crystal	symmetry	theory	mean distance from the Cr site to its 12 nearest neighbours [Å]
CrFe3	C2/m, monoclinic	DFT-PBE	2.508